Simulation summary

According to MACE-MPA-0 (machine-learned potential), Sn2TiZrSe2 [P4mm, #99] (at 4 GPa) has a volume of 21 Å³/atom.